compound & space group & case & functional & remark & result \\
\hline
In1 Ir2 Nb2(1 0 1) surface & P4/mbm & 9.6 Å thick & hybrid DFT (HSE06) & - & vacuum work function 3.97 eV \\
Ag1 Au1 Mg2 O4 & Cmmm & - & revTPSS & doubtful: it includes the strain energy of another functional's geometry & MgAgO₂–MgAuO₂ mixing energy (Cmmm endmembers as reference) 10.51 meV/atom \\
NaCaP & F-43m & (110) surface, 14.2 Å film & PET-OMat-S (machine-learned potential) & - & surface energy per unit area 0.55 J/m2 \\
Cu2 Ga2 Y1(1 0 0) surface & P4/nmm & 8.1 Å thick & mBEEF & - & vacuum work function 4.22 eV \\
Au2 Y3 Zn3(0 1 0) surface & Cmcm & 10.3 Å thick & r2SCAN+SOC & - & near-Fermi-level density of states (DOS, window half-width ≈ 0.2 eV) 0.746 states/eV per atom \\
LaRuCoB2 & I-4m2 & - & hybrid DFT (HSE06) & - & calculated band-gap energy 0.00 eV \\
Al3 O6 V1 & Cm & - & DFT (r2SCAN) & doubtful & hole effective mass (harmonic mean over directions) 2.318 m_e \\
Ca1 Cd1 O1 S1 & Pmm2 & - & DFT (LDA) & - & calculated band-gap energy 0.26 eV \\
Ag8 Al1(1 0 0) surface & I4/mmm & 4.3 Å thick & DFT (r2SCAN) & - & surface energy per unit area 1.08 J/m2 \\
indium(III) telluride & Cm & - & DFT (LDA) & - & calculated gap between the highest occupied and lowest unoccupied levels 0.000 eV \\
cubic perovskite CsEuF₃ & - & lanthanum substitutional on europium, 1 in every 8 substituted & DFT-PBEsol & - & unit-cell edge length a 4.766 Å; mean dopant-site bond length (CN = 6) 2.334 Å; atomic volume change ΔΩ/Ω0 1.464 % \\
Au5 Ti3(1 1 0) surface & P4/mmm & 4.8 Å thick & DFT-PBEsol & - & total magnetic moment per atom 0.26 μ_B/atom \\
Cd5 Mg1 S2 Te4 & P1 & gallium substitutional on cadmium (site 4 of 5), 1 in every 10 substituted & hybrid DFT (HSE06) & - & calculated width of the largest electronic gap close to EF 0.763 eV; calculated gap between the highest occupied and lowest unoccupied levels 0.000 eV \\
Ca1 Ga6 Pt4 & P-6m2 & silicon substitutional on gallium (5-fold site), 1 in every 18 substituted & DFT-PBEsol & - & near-Fermi-level density of states (DOS, window half-width ≈ 0.4 eV) 0.352 states/eV per atom \\
Te1 Zr2(1 0 0) surface & C2/m & 22.8 Å thick & DFT (LDA) & - & vacuum work function 4.26 eV \\
Ba1 O8 Sr1 W2(1 0 0) surface & I-4m2 & 11.8 Å thick & HISS+SOC & - & electron affinity (EA) 2.18 eV \\
Al1 Fe6 Ga3 Re6 & Fmm2 & - & PET-OMat-S (machine-learned potential) & - & Voigt–Reuss–Hill shear modulus 63.23 GPa; polycrystalline Young's modulus (Hill) 171.2 GPa; maximum phonon frequency at Γ (simulation cell) 381.3 cm⁻¹; isotropic Poisson ratio (VRH) 0.354; longitudinal sound velocity vl (polycrystalline) 4.653 km s⁻¹; transverse sound velocity vt of the polycrystalline aggregate 2.212 km s⁻¹ \\
MgCdSSe & Cm & Cu substituting for Mg (next to 1 S and 3 Se), 1 in 8 & PET-OMat-S (machine-learned potential) & - & substitution energy E_sub 2.58 eV \\
La2Mo2C3 & C2/m & (010) surface, 8.6 Å film & BEEF-vdW & - & near-Fermi-level density of states (DOS, window half-width ≈ 0.2 eV) 0.528 states/eV per atom \\
Br2 Sr2 Te1 & R-3m & nanosheet, 2-layer slab & DFT (r2SCAN) & - & ionization energy 6.12 eV \\
Au3In4Bi3 & P3m1 & - & DFT-PBEsol & - & V/N 26.2 Å³ per atom \\
Ca1 Cu2 Mg2(1 0 0) surface & I4/mmm & 8.3 Å thick & hybrid DFT (HSE06) & doubtful & near-Fermi-level density of states (DOS, window half-width ≈ 0.2 eV) 0.439 states/eV per atom \\
YSc4AlN6 & C2/m & (100) surface, 14.2 Å film & rev-vdW-DF2 & doubtful: it includes the strain energy of another functional's geometry & surface energy per unit area 2.93 J/m2 \\
ordered RuGe₀.₅Si₀.₅ & Fm-3m & neutral antisite germanium on the ruthenium sublattice, 32-atom host supercell & hybrid DFT (HSE06) & - & near-Fermi-level density of states (DOS, window half-width ≈ 0.4 eV) 0.222 states/eV per atom \\